Simulation summary

TiMnGe [P-62m]; PBEsol; ρ_calc: 7.28 g cm⁻³; total DOS at the Fermi energy: 0.38 per eV per atom
Li2CrVO4 [I-4m2, no. 119]; r²SCAN+U (remark: the magnetic order is undecided); largest atom-resolved magnetic moment: 2.41 μ_B; magnetic polarization J: 0.00 T
CuSiO3 [Cmc2_1, no. 36]; r²SCAN+U (remark: the magnetic order is undecided); largest atom-resolved magnetic moment: 0.72 μ_B; magnetic polarization J: 0.00 T; energetic preference for ferromagnetism over the lowest-lying alternative ordering: 0.0 meV per magnetic atom
SrLaMnTaO6 [Pc]; HSE06; largest atom-resolved magnetic moment: 4.24 μ_B; magnetic polarization J: 0.00 T; energetic preference for ferromagnetism over the lowest-lying alternative ordering: -4 meV per magnetic atom
ZnMo2O7 [P1, no. 1]; AFQMC on cohesion (with the RPA's size correction); auxiliary-field QMC cohesive energy E_coh: 5.20 eV per atom; correlation share of E_coh: 59 %
GdBi3O6 [Pnna, no. 52]; r²SCAN+rVV10; ρ_calc: 8.75 g cm⁻³; E_hull (compound itself excluded from the hull): 16 meV/atom; E_coh: 4.86 eV per atom
CaTc(BO3)2 [R-3, no. 148]; r2SCAN; magnetic moment per atom: 0.00 μB/atom
PdOsS3 [P-1, no. 2]; r²SCAN+rVV10; E_form: -0.42 eV per atom